Computed values

formula; symmetry; system; theory; remark; result
Si0.5Ge0.5(100)-(2×1), with one H on each dimer atom, then modified (H replaced by Cl: 1.6 per nm²); -; recoil ejection of SiCl from the surface, kick along the outward normal to the group SiCl as a whole, which has 3 Si-Ge bonds to the surface and whose Si lies 1.94 Å below the highest atom, 1.22 nm² cell at 0 K, one trajectory after a recoil of 8.05 eV; r2SCAN molecular dynamics; -; "SiCl displacement along the outward normal at t = 10.32 fs 0.50 Å; SiCl displacement along the outward normal at t = 23.74 fs 1.07 Å; SiCl displacement along the outward normal at t = 36.57 fs 1.52 Å; SiCl displacement along the outward normal at t = 54.17 fs 2.03 Å; SiCl displacement along the outward normal at t = 73.97 fs 2.51 Å; SiCl displacement along the outward normal at t = 98.17 fs 3.01 Å"
GaN(10-10) with OH singly capping each uppermost Ga and H singly capping each uppermost N, at an adsorbed HF loading of 1.0 per nm²; -; lateral cell area of 0.99 nm²; r2SCAN+rVV10; "a rebuilt layer, which a real surface needn't reach; from a provisional projection"; "avg. ICOHP (Ga–N back bonds, intact), before modification, surface Ga binding 1 added F -5.53 eV; average Ga-N back-bond ICOHP after surface modification (unbroken bonds, surface Ga with 1 added F) -5.91 eV"
substitutional Rh at the W site 3.1 Å below the Si-terminated (112) surface of tetragonal WSi2; -; -; RPBE on rescaled rev-vdW-DF2 geometries; the same calculation in rev-vdW-DF2 missed its lab check on pure metals; "formation energy of substitutional Rh on the W site (referenced to the elemental solids) -0.27 eV; segregation energy relative to the equivalent site 5.1 Å below the surface (negative if this site is favored) -0.32 eV"
(2×1) Ge(100) with one hydrogen atom chemisorbed on each atom of the surface dimers; -; etch step (*Ge)2(*GeH)Ge(NH2) + H2O(g) → (*Ge)2Ge(NH2)(OH) + *GeH2 (H2O breaking the Ge-Ge dimer bond), periodic slab with a lateral area of 1.28 nm²; transition-state theory on HSE06-D3(BJ)//r2SCAN+rVV10; r2SCAN+rVV10 missed its lab check on barriers; "log10 of the reaction rate per free site in s⁻¹ from the gas phase at 1 Torr and 25 °C -13.2; log10 of the reaction rate per free site in s⁻¹ from the gas phase at 1 Torr and 250 °C -6.3; log10 of the reaction rate per free site in s⁻¹ from the gas phase at 1 Torr and 600 °C -2.5; log10 of the forward rate constant (s⁻¹) at 25 °C, starting from the adsorbed reactant -9.0; log10 of the forward rate constant (s⁻¹) at 250 °C, starting from the adsorbed reactant 0.3; log10 of the forward rate constant (s⁻¹) at 600 °C, starting from the adsorbed reactant 5.2"
the reaction MoCl5(g) + 9/2 SiH3N(CH3)2(g) → MoSi2(s) + 9/2 CH3NCH2(g) + 5/2 SiCl2(g) + 9 H2(g); -; -; ωB97M-V with measured sublimation enthalpies and rev-vdW-DF2's formation energy of the solid; this method missed its lab check; ΔH(298 K) of reaction 3.21 eV
gas-phase ligand-exchange reaction WO2Cl2 + Al(C2H5)3 → WO2(C2H5)Cl + Al(C2H5)2Cl; -; -; ωB97X-D3(BJ); -; "entropy of reaction at 298 K and 1 bar 12.0 J/(mol K); zero-point energy correction to the reaction enthalpy 2.1 kJ/mol"
reaction CO* → C* + O* on Si-terminated ZrSi2(021) (axes c < a < b); -; -; rev-vdW-DF2; not checked against measurements; reaction energy for separately adsorbed reactants and products -1.79 eV
hydroxylated (-111) surface of monoclinic ZrO2 with 4.5 bridging OH groups per nm²; -; C atom (bonded to 2 C and 2 Co) of intact adsorbed dicobalt hexacarbonyl tert-butylacetylene, surface coverage 0.75 nm⁻²; HSE06 ΔSCF on r2SCAN+rVV10 geometries; "its lab check passed, but had no case like this; at best metastable, as a reacted form is lower; less sure, as electrons probably drifted into a level that the hole pulls down"; C 1s binding energy (referenced to the vacuum level of the adsorbate-free surface, calibrated to one measured line) 289.63 eV
2×1-reconstructed (100) face of silicon with one hydrogen atom chemisorbed on every dimer atom; -; "band of the C-C stretch of CH3 bonded to C (mixed with the N-C stretch of CH3 bonded to N; N-C stretch of CH2 bonded to C and N; the 2nd highest in wavenumber of 3 such; one mode per cell) at the reacting site after the step Si-H* + Hf(NEtMe)4 → Si-Hf(NEtMe)3* + HNEtMe, lateral cell size 1.2 nm²"; rev-vdW-DF2; the product may have lower forms; average length of the stretching bonds 1.528 Å
adsorbed Al(C2H5)3 splitting into adsorbed Al(C2H5)2 and adsorbed C2H5 on the Al-terminated (110) facet of Al3Ta, precovered with 7.2 CH3 nm⁻²; -; simulation cell of 1.4 nm² in the surface plane; rev-vdW-DF2; "this method missed its lab check on clean surfaces' barriers; the layer has a lower arrangement that the search missed; only an estimate, as no saddle converged"; E_a,app (from the gas-phase reactant) 1.04 eV
PtAl2 (platinum dialuminide); Fm-3m, #225; O bound to the Pt vacancy, O in 3-fold Al coordination; r2SCAN+rVV10 on rescaled r2SCAN geometries; "not checked against measurements; the lowest interstitial has a host atom off its site, which may take a high barrier to reach; in the undisturbed crystal it would dissolve less, bind to vacancies more strongly and perhaps move faster"; "binding energy of interstitial oxygen to the vacancy excluding ZPE (positive for attraction) 1.75 eV; zero-point-corrected vacancy binding energy E_bind of interstitial O (ZPE from r2SCAN, positive when binding is favorable) 1.76 eV"
wurtzite ZnO with La on 4.17% of the cation sites and compensating vacancies on 2.08% of the cation sites; -; stress-free, one quasi-random Zn45La2O48 cell, lowest unconstrained path found for polarization reversal in 48 formula units; DFT-PBEsol; not checked against measurements; ferroelectric switching energy barrier 47.7 meV per formula unit